Computed values

- TiN(111), with a full layer of O in the places of the next N, and H on one O in three versus amorphous SiO2 with 4.1 OH per nm², initial uptake of pentakis(dimethylamido)tantalum with no inhibitor, precursor at 10 Pa: transition-state theory on rev-vdW-DF2//r²SCAN+rVV10 (no better than guessing on published processes) (remark: this method missed its lab check on sticking probabilities; first steps on ideal surfaces, not a film's selectivity; one patch of a glass that a learned potential made; the slab has a lower form; this approach missed its lab check on selectivity; uptake on oxidised TiN is rough) log₁₀ of the uptake-rate ratio of oxidized TiN to SiO2 at 150 °C -17.8, log₁₀ of the uptake-rate ratio of oxidized TiN to SiO2 at 250 °C -16.3, log₁₀ of the uptake-rate ratio of oxidized TiN to SiO2 at 350 °C -15.2